LDA (VWN) run on Pt₂SSe₂Te (space group P3m1) finished: density of states within about 0.2 eV of the Fermi level = 0.304 states/eV per atom
HSE12s run on Hf₃MoN₄ (space group I4/mmm) finished: density of states within about 0.2 eV of the Fermi level = 0.395 states/eV per atom
HSE run on Ti₄RuPd (space group P4/mmm), ε_biax = -2% in the (001) plane (remark: doubtful: the average over energy may be far from the value at the Fermi level itself, and can even change the other way) finished: density of states within about 0.2 eV of the Fermi level = 0.563 states/eV per atom
TM run on Ta₂Pb (space group I4/mmm), ε_biax = -2.4% in the (110) plane finished: density of states within about 0.2 eV of the Fermi level = 0.397 states/eV per atom, mean Fermi velocity = 5.172 10⁵ m/s, energy relative to the unstrained cell = 25.91 meV/atom, mean in-plane stress, positive in tension = -9.344 GPa
HSE run on YTiB₄ (space group Immm), with the lattice vectors of YZrB₄ finished: density of states within about 0.2 eV of the Fermi level = 0.202 states/eV per atom
r²SCAN run on A15 Nb₃Ge, uniaxial strain ε = -0.75% along [110] finished: density of states within about 0.2 eV of the Fermi level = 1.226 states/eV per atom, energy relative to the unstrained cell = -1.762 meV/atom, uniaxial stress, positive in tension = -0.282 GPa
r²SCAN-L run on beta-MoB₂ finished: density of states within about 0.2 eV of the Fermi level = 0.324 states/eV per atom
optB88-vdW run on Ba2Fe2OSe2F2 (space group I4/mmm) finished: density of states within about 0.2 eV of the Fermi level = 0.404 states/eV per atom, spin polarisation near the Fermi level = -49.96 %, largest spin moment on one atom = 3.399 μB
r²SCAN+SOC run on Ba2CaAu (space group P4/mmm), on the lattice of Ba2SrAu finished: density of states within about 0.2 eV of the Fermi level = 1.042 states/eV per atom, mean Fermi velocity = 3.116 10⁵ m/s
r²SCAN run on NbCu₃ (space group P4/nmm) (remark: doubtful) finished: density of states within about 0.2 eV of the Fermi level = 0.495 states/eV per atom
HSE06+D3(BJ) run on In₄SSe₃Te₂ (space group R3m), with the lattice vectors of Sb₄SSe₃Te₂ finished: density of states within about 0.2 eV of the Fermi level = 0.093 states/eV per atom
HSE run on PdIn (space group P63/mmc) finished: density of states within about 0.2 eV of the Fermi level = 0.310 states/eV per atom, mean Fermi velocity = 10.35 10⁵ m/s
HSE run on IrGa (space group P6₃/mmc) finished: density of states within about 0.2 eV of the Fermi level = 0.134 states/eV per atom
DFT-LDA run on IrRh₂ (space group P3̄m1) finished: density of states within about 0.2 eV of the Fermi level = 1.117 states/eV per atom, mean Fermi velocity = 5.601 10⁵ m/s
r²SCAN+rVV10 run on Sr₂CuO₃ (space group Immm), +2% uniaxial deformation along [001], cell otherwise fixed finished: density of states within about 0.2 eV of the Fermi level = 0.119 states/eV per atom, energy relative to the unstrained cell = 3.946 meV/atom, uniaxial stress, positive in tension = 4.227 GPa
LAK run on Pd₂Cd₃ (space group P3̄m1) finished: density of states within about 0.2 eV of the Fermi level = 0.358 states/eV per atom
r²SCAN run on CuAl₄ (space group R3̄m) finished: density of states within about 0.2 eV of the Fermi level = 0.356 states/eV per atom, Drude plasma energy (mean over directions) = 8.684 eV, Drude plasma energy (in the basal plane) = 8.795 eV, Drude plasma energy (along c) = 8.457 eV, resistivity times mean free path, ρλ (mean over directions) = 7.807 10⁻¹⁶ Ω m², resistivity times mean free path, ρλ (in the basal plane) = 7.702 10⁻¹⁶ Ω m²
TM run on Y3Ir2CuAl3 (space group P-62m) finished: density of states within about 0.2 eV of the Fermi level = 0.536 states/eV per atom
HSE12 run on La₂RuPd (space group Fm3̄m) finished: density of states within about 0.2 eV of the Fermi level = 0.459 states/eV per atom, mean Fermi velocity = 5.105 10⁵ m/s
r²SCAN+rVV10 run on Ta₂Se (space group P4/nmm) finished: density of states within about 0.2 eV of the Fermi level = 0.609 states/eV per atom
optB88-vdW run on Mg₂Co₃In (space group Cmmm) finished: density of states within about 0.2 eV of the Fermi level = 1.264 states/eV per atom, largest spin moment on one atom = 0.000 μB
r²SCAN+D3(BJ)-ATM run on Sc₂Se (space group P6₃mc) finished: density of states within about 0.2 eV of the Fermi level = 1.046 states/eV per atom
HSE run on IrAl5 (space group Pmmm), +2.4% biaxial strain in the (010) plane, other dimensions held finished: density of states within about 0.2 eV of the Fermi level = 0.318 states/eV per atom, energy relative to the unstrained cell = 14.21 meV/atom, mean in-plane stress, positive in tension = 6.224 GPa
GGA-PBEsol run on Ba₂O (space group P4/nmm) finished: density of states within about 0.2 eV of the Fermi level = 0.683 states/eV per atom
LAK run on TaMoN₂ (space group Cmc2₁) finished: density of states within about 0.2 eV of the Fermi level = 0.444 states/eV per atom
HSE run on Au₃Ag₂ (space group C2/m), (001) in-plane biaxial strain of +2.4%, no out-of-plane cell relaxation finished: density of states within about 0.2 eV of the Fermi level = 0.223 states/eV per atom, energy relative to the unstrained cell = 14.81 meV/atom, mean in-plane stress, positive in tension = 5.261 GPa
PBEsol+SOC run on NbMoSeTe₃ (space group P3m1) finished: density of states within about 0.2 eV of the Fermi level = 0.611 states/eV per atom
HSE run on LaAu₂Sn₂ (space group P2₁/m) (remark: doubtful) finished: density of states within about 0.2 eV of the Fermi level = 0.302 states/eV per atom
HSEsol run on Bi2Te3-type In2Te3 (space group R-3m), -2.4% uniaxial strain along [0001] finished: density of states within about 0.2 eV of the Fermi level = 0.174 states/eV per atom
DFT-LDA run on SrRhGe₃ (space group I4mm), under 5 GPa pressure finished: density of states within about 0.2 eV of the Fermi level = 0.325 states/eV per atom
GGA-PBEsol run on YZrAl₆ (space group P6̄m2) finished: density of states within about 0.2 eV of the Fermi level = 0.236 states/eV per atom
HSEsol run on WRh3 (space group P63/mmc) finished: density of states within about 0.2 eV of the Fermi level = 0.547 states/eV per atom